DFT results

Formula	Space group	System	measured	Method	Remark	Result
tetragonal CrHf2N4Ti	I-4m2	W atom occupying a Cr lattice site, 1 in every 4 substituted	-	r2SCAN+rVV10	-	DOS within ~0.4 eV of E_F 0.381 states/eV per atom; spin polarization around the Fermi energy 15.45 %; largest on-site spin moment 2.800 μB
Ca3Mg7Ag4	C2/m	Zn substituting for Mg (site 4 of 4), 1 in 21	-	r2SCAN	-	a-axis lattice constant 16.54 Å; lattice parameter b 4.560 Å; unit-cell parameter c 10.64 Å; mean dopant–neighbour distance over the 3 closest atoms 2.747 Å; change in average atomic volume -1.306 %
cubic GaRh7	Fm-3m	Cd atom occupying a Ga lattice site, 1 in every 4 substituted	-	r2SCAN	-	a-axis lattice constant 7.623 Å; mean dopant–neighbour distance over the 12 closest atoms 2.749 Å; change in average atomic volume 1.021 %
tetragonal Nb14SnTa	P4/mmm	neutral Nb monovacancy (site 4 of 5), supercell of 32 atoms	-	r2SCAN+SOC	-	DOS within ~0.4 eV of E_F 1.023 states/eV per atom
trigonal Al6Cu3Ru	P3m1	-	-	MS-PBEl	-	DOS within ~0.4 eV of E_F 0.216 states/eV per atom
Ti2CrAg	P4/mmm	(110) surface, 6.4 Å film	-	MS0	-	electron work function 4.20 eV
trigonal CNb2Se2	P-3m1	neutral Nb monovacancy, 35-atom simulation cell, with respect to the elemental phases	-	r2SCAN+rVV10	-	defect formation energy 5.72 eV
tetragonal RbMnCl3 (rubidium manganese trichloride)	P4/mbm	-	RbMnCl3 (hexagonal, hexagonal BaTiO3 type, P63/mmc): formation enthalpy -224.7 kcal/mol, or -1.949 eV/atom (298 K, solution calorimetry)	r2SCAN+rVV10	not the ground state; doubtful: it includes the strain energy of another functional's geometry	E_form -1.96 eV/atom
monoclinic As3P2SbSc6	C2/m	-	-	HISS+SOC	-	DOS within ~0.4 eV of E_F 0.075 states/eV per atom
SrPd2Sb2	-	(100) film, about 14 Å thick, with Cu for the outermost Pd	-	HSE06	-	electron work function 4.04 eV
Ti5S4	I4/m	(110) surface, 6.6 Å film	-	r2SCAN	-	surface energy per unit area 0.67 J/m^2
(100)-oriented tetragonal CaCuGa2Pt surface	I-4m2	slab thickness = 4.1 Å	-	r2SCAN	-	surface energy per unit area 1.00 J/m^2
orthorhombic AlLa	Cmcm	Cd atom occupying an Al lattice site (4-fold site), dopant: Cd, 12.5%	-	HSE06	-	DOS within ~0.4 eV of E_F 0.477 states/eV per atom
(100)-oriented monoclinic Pt7Sn3 surface	C2/m	slab thickness = 7.6 Å	-	PBEsol	-	electron work function 4.58 eV
Ru6Pt	P-3m1	Ni substituting for Pt, 12.5% Ni	-	vdW-DF2	-	DOS within ~0.4 eV of E_F 0.935 states/eV per atom
(0001)-oriented rhombohedral Au2Mg4Sn surface	R-3m	slab thickness = 7.7 Å	-	PBEsol	-	electron work function 3.31 eV
monoclinic Hg2SSe3TeZn3	Pm	-	-	PBEsol	-	atomic volume 25.4 Å3/atom
C	R-3m	Si substituting for C (site 1 of 2), 1 in 64	-	r2SCAN	doubtful: it includes the strain energy of another functional's geometry	substitution energy 4.07 eV
Pd2Ni	C2/m	Co substituting for Pd (12-fold site), 1 in 24	-	PBEsol	-	DOS within ~0.4 eV of E_F 1.511 states/eV per atom; spin polarization around the Fermi energy -50.49 %; total magnetization of the cell 18.49 μB; largest on-site spin moment 2.133 μB
Ba3SrNb2O9	P-3m1	H substituting for O (6-fold site), 1 in 18	-	PBEsol	-	substitution energy 4.65 eV
monoclinic AlAuS2	P2/c	-	-	HSE06	-	E_form -0.79 eV/atom
Ru2IrCo	P-6m2	(11-20) surface, 4.0 Å film	-	HSE06	-	electron work function 4.58 eV
monoclinic Cu5Pt	Cm	Li atom occupying a Cu lattice site (site 5 of 5), 1 in every 30 substituted	-	PBEsol	-	substitution energy -0.49 eV
triclinic Fe5Ni4Pt4	P-1	Ga atom occupying a Fe lattice site (next to 4 Fe, 3 Ni and 5 Pt), 1 in every 10 substituted	-	PBEsol	-	substitution energy -0.86 eV
YLuNBi	P4/nmm	-	-	r2SCAN	-	a-axis lattice constant 4.515 Å; unit-cell parameter c 8.935 Å; theoretical density 8.878 g cm⁻³; mean distance to the closest neighbouring atom 2.467 Å; mean nearest-neighbor distance d_NN(Y) 2.364 Å; mean nearest-neighbor distance d_NN(Lu) 2.155 Å
Ag2HfCl6	-	Zn substituting for Ag in a sheet, 1 in 8	-	PET-OMat-S+D3(BJ) (machine-learned potential)	-	substitution energy -0.33 eV
Cr3CAs	Cmcm	-	-	PBEsol+DMFT	not the ground state	largest screened d-shell local moment in the paramagnetic phase 0.718 μB; max. instantaneous d moment 2.047 μB
InGaAlP3	P21	-	-	r2SCAN+rVV10+SOC	-	theoretical largest E_g near the Fermi energy 1.787 eV; theoretical occupied-unoccupied gap 1.787 eV
(11-20)-oriented rhombohedral As2BeK2Rb2 surface	R-3m	slab thickness = 5.7 Å	-	PBEsol	-	surface energy per unit area 0.23 J/m^2
trigonal AlGeTe3	P-31m	-	-	HISS	-	theoretical lowest direct band-gap energy E_dir 2.030 eV; harmonic mean of the directional hole effective masses 0.324 m_e
rhombohedral BiGaSnTe	R3m	nanosheet, 1 monolayer	-	HSE06+D3(BJ)	-	theoretical bandgap 0.70 eV
(010)-oriented monoclinic AsGa4N3 surface	Cm	slab thickness = 6.7 Å	-	HSE06	doubtful: it includes the strain energy of another functional's geometry	surface energy per unit area 0.54 J/m^2